Q: What does PBE0-D3(BJ)//ωB97X-D3(BJ) give for the gas-phase protolysis Rh(Me-amd)(CO)2 + CH3OH → Rh(CH3O)(CO)2 + HMe-amd (HMe-amd: N,N'-dimethylacetamidine, Me-amd: N,N'-dimethylacetamidinate) (remark: the same calculation in ωB97M-V missed its lab check on transition metals' reaction enthalpies)?
A: The enthalpy of reaction at 298 K is 122.7 kJ mol⁻¹.

Task: estimate the ωB97M(2)//PBE0-D3(BJ) result for the gas-phase reaction MoCpEt(CO)3 + H2 → MoCpH(CO)3 + C2H6 (remark: not checked against measurements).
Answer: reaction enthalpy at 298 K -89.1 kJ mol⁻¹

Q: What does optB88-vdW//PBE0-D3(BJ) give for the gas-phase reaction SiCl3OC(CH3)(CHC(CH3)(O)) → SiCl3OC(CH3)(CHCO) + CH3 (remark: not checked against measurements)?
A: The reaction enthalpy at 298 K is 358.7 kJ mol⁻¹.

Q: What does PBE0-D3(BJ) give for the gas-phase reaction Sc(OiPr)3 + H2O → Sc(OH)(OiPr)2 + iPrOH (remark: not checked against measurements)?
A: The reaction enthalpy at 298 K is 10.3 kJ mol⁻¹ and the ΔS(298 K, 1 bar) for the reaction is 30 J/(mol K).

Q: What does ωB97M-V//PBE0-D3(BJ) give for the gas-phase reaction cyclo[C(CH3)CH2CH2CH2CH] → MeCpH + H2 (MeCpH: 1-methylcyclopentadiene) (remark: not checked against measurements)?
A: The reaction enthalpy at 298 K is 107.3 kJ mol⁻¹.

Q: What does ωB97M-V//ωB97X-D3(BJ) give for the gas-phase ligand exchange Ru(C2H5)Cp(CO)2 + Al(CH3)3 → Ru(CH3)Cp(CO)2 + Al(C2H5)(CH3)2 (remark: not checked against measurements)?
A: The enthalpy of reaction at 298 K is 13.1 kJ mol⁻¹, the molar Gibbs energy change on reaction at 100 °C and a pressure of 1 bar is 9.0 kJ mol⁻¹, the molar Gibbs energy change on reaction at 200 °C and a pressure of 1 bar is 7.7 kJ mol⁻¹, the molar Gibbs energy change on reaction at 300 °C and a pressure of 1 bar is 6.5 kJ mol⁻¹ and the molar Gibbs energy change on reaction at 400 °C and a pressure of 1 bar is 5.2 kJ mol⁻¹.

Q: What does CCSD(T)//PBE0-D3(BJ) give for the gas-phase reaction CH3CH(CH3)CHC(CH3)CH3 → CH3C(CH3)CC(CH3)CH3 + H2 (remark: not checked against measurements)?
A: The reaction enthalpy at 298 K is 158.5 kJ mol⁻¹.

Q: What does ωB97M-V//PBE0-D3(BJ) give for the gas-phase reaction SiH3Me + H2O → SiH2Me(OH) + H2?
A: The reaction enthalpy at 298 K is -79.7 kJ mol⁻¹, the free energy change ΔG for the reaction at 298 K, 1 bar is -74 kJ mol⁻¹, the free energy change ΔG for the reaction at 500 K, 1 bar is -71 kJ mol⁻¹ and the free energy change ΔG for the reaction at 700 K, 1 bar is -70 kJ mol⁻¹.

Task: estimate the PBE0-D3(BJ)//ωB97X-D3(BJ) result for the gas-phase ligand exchange Ir(MeCp)(cod) + AlH3 → IrH(cod) + AlH2(MeCp) (cod: 1,5-cyclooctadiene) (remark: not checked against measurements).
Answer: enthalpy of reaction at 298 K 139.0 kJ mol⁻¹

Task: estimate the CCSD(T)//PBE0-D3(BJ) result for the gas-phase reaction Sc(OEt)3 + H2O → Sc(OH)(OEt)2 + EtOH (remark: not checked against measurements).
Answer: reaction enthalpy at 298 K 11.4 kJ mol⁻¹

Q: What does r²SCAN-D4//PBE0-D3(BJ) give for the gas-phase reaction Sb(OEt)3 + H2O → Sb(OH)(OEt)2 + EtOH (remark: not checked against measurements)?
A: The reaction enthalpy at 298 K is 0.6 kJ mol⁻¹.

Q: What does ωB97M-V//ωB97X-D3(BJ) give for the vapor-phase conversion of MoF$_5$ and SiH$_3$ into MoF$_4$ and SiH$_3$F by an abstraction mechanism (remark: this method missed its lab check on transition metals' reaction enthalpies)?
A: The enthalpy of reaction at 298 K is -249.8 kJ mol⁻¹, the molar Gibbs energy change on reaction at 100 °C and a pressure of 1 bar is -250.5 kJ mol⁻¹, the molar Gibbs energy change on reaction at 200 °C and a pressure of 1 bar is -250.3 kJ mol⁻¹, the molar Gibbs energy change on reaction at 300 °C and a pressure of 1 bar is -249.9 kJ mol⁻¹ and the molar Gibbs energy change on reaction at 400 °C and a pressure of 1 bar is -249.4 kJ mol⁻¹.